Calculated properties

| compound | symmetry | system | functional | remark | result |
|---|---|---|---|---|---|
| rhombohedral Zr6RuIn | R-3 | neutral In vacancy (VIn), 32-atom supercell, elemental reference states | PBEsol | - | formation energy 3.50 eV |
| NbMoGe4 | C2/m | V substituting for Mo, 1 in 6 | r²SCAN | - | DOS within ~0.4 eV of E_F 0.314 states/eV per atom |
| rhombohedral Sc2GeSe | R-3m | - | r²SCAN | - | DOS within ~0.2 eV of E_F 0.159 states/eV per atom; Fermi-surface average of v_F 5.575 10⁵ m/s |
| monoclinic W2S2SeTe | Cm | - | rev-vdW-DF2 | - | volume per atom 20.5 Å^3/atom |
| tetragonal Au5Ag4 | I4/mmm | Cu incorporated on the Au sublattice (CuAu) (next to 4 Ag and 8 Au), on 1 of 15 sublattice sites | HSE06 | doubtful: it includes the strain energy of another functional's geometry | ΔE_sub 0.07 eV |
| monoclinic Zr6MoAg | C2/m | - | PBEsol | doubtful: it relaxed to a cell whose proportions differ from the given one's by over 8% | elastic constant C33 144.9 GPa; elastic constant C44 52.10 GPa; Poisson's ratio (Hill) 0.336; longitudinal sound velocity v_l (polycrystalline) 4.723 km/s; polycrystalline transverse sound velocity 2.346 km/s; Debye temperature Θ_D from the average sound velocity 287.1 K |
| YRh3Sn2 | P6mm | - | r²SCAN+D3(BJ) | - | DOS within ~0.4 eV of E_F 0.308 states/eV per atom |
| InGa5PSb5 | P3m1 | neutral Ga vacancy (site 5 of 5), 36-atom cell, from the pure elements | SevenNet-l3i5+D3(BJ) (machine-learned potential) | - | formation energy 0.98 eV |